[DFT (r2SCAN)] SrZn11 [I41/amd]: energy of formation = -0.21 eV/atom
[r2SCAN+rVV10] Ba6IrP2Br3 [C2/m]: mean Bader charge (Ba) = 1.32 e, mean Bader charge (Ir) = -1.66 e, mean Bader charge (P) = -1.85 e, mean Bader charge (Br) = -0.85 e